Simulation summary

Al3BN2P2 [Cm] / DFT-PBEsol / longitudinal sound speed in the polycrystalline material 9.189 km/s / polycrystalline transverse sound velocity 5.202 km/s / ΘD (elastic) 731.5 K
ScNbV4 [F-43m] / PET-OMAD-S (machine-learned potential) (remark: doubtful: the cell is unstable against strain in DFT) / longitudinal sound speed in the polycrystalline material 4.723 km/s / polycrystalline transverse sound velocity 0.848 km/s / ΘD (elastic) 116.6 K
HfGe5N8 [F-43m] / DFT-PBEsol / longitudinal sound speed in the polycrystalline material 7.151 km/s / polycrystalline transverse sound velocity 3.939 km/s / ΘD (elastic) 595.5 K
Sn2SiGeSe6 [R3] / DFT (LDA) / longitudinal sound speed in the polycrystalline material 3.679 km/s / polycrystalline transverse sound velocity 1.748 km/s / ΘD (elastic) 204.1 K